- ScIn$_{3}$AlN$_{5}$ [R3m, no. 160]: DFT (PBEsol) θ$_{D}$ from elastic constants 425.2 K
- V$_{2}$TaIr [P4$_{2}$/mmc, no. 131]: DFT-LDA E$_{f}$ -0.4 eV per atom
- Ag$_{3}$Tl$_{2}$BiO$_{6}$ [C2/m, no. 12]: HSE06 hybrid DFT shortest Tl nearest-neighbour distance 2.281 Å, d$_{max}$ from Tl to its first coordination shell 2.289 Å
- Sc$_{4}$FeRu$_{3}$In$_{4}$ [Imm2, no. 44]: r2SCAN meta-GGA (remark: doubtful: the gap is so narrow that the bands may be inverted) electron effective mass m* 4.80 m_0
- Ge3N4 [I-43d]: PET-OMat-S (machine-learned potential) atomic volume 12 Å3/atom
- YCo$_{2}$Zn [R3m, no. 160]: HSE06 hybrid DFT (remark: doubtful) minimum optical phonon frequency ω$_{min}$ at the Γ point (imaginary modes negative) 103.7 cm-1
- Ni4Sn5Ge3 [P-43m], +2.4% uniaxial strain along [001], other dimensions held: r2SCAN meta-GGA density of states within about 0.4 eV of the Fermi energy 0.357 states/eV per atom, strain energy E$_{s}$ 5.141 meV/atom, applied uniaxial stress (σ > 0 for tension) 3.720 GPa
- ordered AlP$_{0.75}$Sb$_{0.25}$ [Amm2, no. 38], uniaxially strained by +1% along [100]: DFT (PBEsol) strain energy E$_{s}$ 0.739 meV/atom, applied uniaxial stress (σ > 0 for tension) 1.063 GPa